First-principles data

r²SCAN predicts that rhombohedral Sr₃LaAl₈ [No. 160] has a density ρ of 3.69 g/cm3, an energy relative to competing phases of 14 meV atom⁻¹, a cohesive energy (E_coh) of 3.52 eV/atom and an electronic density of states at the Fermi level N(E_F) of 0.40 per eV per atom.
HSE gives Mg4Nb2O9 [P-3c1] a calculated energy gap of 5.3 eV.
r²SCAN predicts that the (112) face of tetragonal SrPd₂As₂ [No. 129] has an E_surf of 0.7 J m⁻².
r2SCAN+rVV10 gives BaTe [R-3m] a density ρ of 5.10 g/cm3 and a cohesive energy (E_coh) of 4.44 eV/atom. When BaTe (Fm-3m) is measured, the density is 5.13 g/cm³ (298 K) and the cohesive energy is 707 kJ/mol (heats of formation).
r2SCAN+rVV10 predicts that SnS [P-4] (no spin) has an E_f of -0.5 eV/atom. When SnS (Pnma) is measured, the formation enthalpy is -24 kcal/mol (298 K).
r²SCAN predicts that tetragonal Zn₂Al [No. 129] has a volume per atom of 15 Å³/atom.
r2SCAN+rVV10 gives Cd2Zn3I8 [P21/m] an energy relative to competing phases of 37 meV atom⁻¹.
r²SCAN predicts that rhombohedral perovskite BiAlO₃ has an E_f of -2.3 eV/atom.